We ran r²SCAN on Ga1 La4 Zn3 (space group R-3m) (remark: without LO-TO splitting) and found that its highest optical phonon frequency at Γ is 123 cm^-1.

We ran rVV10 on stannous oxide (SnO) (space group Pmn2_1) (+2.4% shear deformation between [100] and [001]) (remark: without LO-TO splitting) and found that its highest optical phonon frequency at Γ is 460 cm^-1.

When Al1 In2 P1 Sb2 (space group P3m1) is calculated with PET-OMat-S (machine-learned potential) (remark: without LO-TO splitting), the highest optical phonon frequency at Γ is 400 cm^-1.

We ran r²SCAN on Bi4 Lu4 Pd3 Pt1 (space group P-43m) (remark: without LO-TO splitting) and found that its highest optical phonon frequency at Γ is 148 cm^-1.

When D1a WNi4 (uniaxial strain ∥ [110]: -1.2%) is calculated with GGA-PBEsol (remark: without LO-TO splitting), the highest optical phonon frequency at Γ is 276 cm^-1.

When C3 Hf4 N1 (space group P4/mmm) is calculated with GGA-PBEsol (remark: without LO-TO splitting), the highest optical phonon frequency at Γ is 617 cm^-1.

We ran GGA-PBEsol on B1 Cu1 Se1 Te1 (space group Cc) (remark: without LO-TO splitting) and found that its highest optical phonon frequency at Γ is 557 cm^-1.

When Y6SnSiC2 (space group Fm-3m) is calculated with r²SCAN (remark: without LO-TO splitting), the highest optical phonon frequency at Γ is 504 cm^-1.

When HfZrTi2Ni4Ge4 (space group Pm) is calculated with PET-MAD-S 1.6 (machine-learned potential) (remark: without LO-TO splitting), the highest optical phonon frequency at Γ is 293 cm^-1.

When As1 In4 N1 P2 (space group R3m) is calculated with r²SCAN (remark: without LO-TO splitting), the highest optical phonon frequency at Γ is 501 cm^-1.

When Al3 As1 Ga1 N3 (space group Pm) (uniaxial strain ∥ [100]: +1.6%) is calculated with GGA-PBEsol (remark: without LO-TO splitting), the highest optical phonon frequency at Γ is 696 cm^-1.

We ran r²SCAN on ordered In2S0.5Se0.5 (space group C2/m) (+2% biaxial strain parallel to (001)) (remark: without LO-TO splitting) and found that its highest optical phonon frequency at Γ is 168 cm^-1.

We ran GGA-PBEsol on Al1 As3 In3 P1 (space group P3m1) (remark: without LO-TO splitting) and found that its highest optical phonon frequency at Γ is 357 cm^-1.

We ran GGA-PBEsol on ScKF4 (space group P4/mmm) (on the lattice of ScAgF4) (remark: without LO-TO splitting) and found that its highest optical phonon frequency at Γ is 483 cm^-1.

When Sr2IrRhIn4 (space group Amm2) is calculated with PET-OMat-S (machine-learned potential) (remark: without LO-TO splitting), the highest optical phonon frequency at Γ is 143 cm^-1.

We ran r²SCAN on MnNi2Al (space group Fm-3m) (remark: without LO-TO splitting) and found that its highest optical phonon frequency at Γ is 321 cm^-1.

We ran GGA-PBEsol on Mg1 Si2 Sr1 Zn1 (space group I-4m2) (remark: without LO-TO splitting) and found that its highest optical phonon frequency at Γ is 400 cm^-1.

We ran r²SCAN on Pd2 W1 (space group Immm) (+1% biaxial strain parallel to (001)) (remark: without LO-TO splitting) and found that its highest optical phonon frequency at Γ is 224 cm^-1.

We ran GGA-PBEsol on Cd3Zn3SeTe5 (space group P3m1) (at 0.5 GPa) (remark: without LO-TO splitting) and found that its highest optical phonon frequency at Γ is 219 cm^-1.

We ran CAM-B3LYP on Ge2 Nb1 O8 Y1 (space group I-4) (remark: without LO-TO splitting) and found that its highest optical phonon frequency at Γ is 823 cm^-1.

When MgPtPd2 (space group P4/mmm) (+2% biaxial strain in the (001) plane, other dimensions held) is calculated with vdW-DF-cx (remark: without LO-TO splitting), the highest optical phonon frequency at Γ is 265 cm^-1.

We ran GGA-PBEsol on C2 Hf3 S2 Zr1 (space group P3m1) (remark: without LO-TO splitting) and found that its highest optical phonon frequency at Γ is 609 cm^-1.

When C1 N3 Nb3 Ti1 (space group Pm-3m) is calculated with GGA-PBEsol (remark: without LO-TO splitting), the highest optical phonon frequency at Γ is 606 cm^-1.

We ran PET-OMat-S (machine-learned potential) on Ca1 Mg6 Y1 (space group P-6m2) (remark: without LO-TO splitting) and found that its highest optical phonon frequency at Γ is 231 cm^-1.

We ran r²SCAN on ordered SrS0.25Se0.75 (space group P4/mmm) (remark: without LO-TO splitting) and found that its highest optical phonon frequency at Γ is 226 cm^-1.

When Al2 Ga1 N3 (space group Imm2) (10 GPa) is calculated with r²SCAN (remark: without LO-TO splitting), the highest optical phonon frequency at Γ is 775 cm^-1.

We ran HSE06 on Al3 C1 N2 Zr6 (space group C2/m) (remark: without LO-TO splitting) and found that its highest optical phonon frequency at Γ is 616 cm^-1.

When Ir1 Mg1 Tl1 Zr1 (space group F-43m) is calculated with r²SCAN (remark: without LO-TO splitting), the highest optical phonon frequency at Γ is 278 cm^-1.

When Mn1 Rh1 Si1 Ti1 (space group F-43m) is calculated with HISS (remark: without LO-TO splitting), the highest optical phonon frequency at Γ is 325 cm^-1.

We ran GGA-PBEsol on Au2 Cu1 Ta4 (space group Cmmm) (remark: without LO-TO splitting) and found that its highest optical phonon frequency at Γ is 286 cm^-1.

When Al3 Co1 Sc3 Sn2 (space group P-62m) is calculated with MACE-MPA-0 (machine-learned potential) (remark: without LO-TO splitting), the highest optical phonon frequency at Γ is 341 cm^-1.

We ran GGA-PBEsol on ordered Rb1.5K0.5Te (space group P-4m2) (remark: without LO-TO splitting) and found that its highest optical phonon frequency at Γ is 106 cm^-1.